Computed values

Within DFT-HSE06, Na4H3F (I4/mmm) is found to have a calculated direct band gap of 5.960 eV and a harmonic mean of the directional hole effective masses of 1.392 m0.

Within MN15, AlB2N3 (Imm2) (at 6 GPa) is found to have a calculated direct band gap of 6.500 eV.

Within DFT-HSE06, cubic CaSiO3 perovskite (No. 221) (+2% axial strain in the [001] direction) is found to have a calculated direct band gap of 6.809 eV, a strain energy per atom of 3.053 meV atom⁻¹ and a σ_uniaxial (tensile > 0) of 5.270 GPa.

ZrBi2BaO6 (No. 148) (under 1.5 GPa pressure) was studied in WC, where its calculated direct band gap equals 2.237 eV.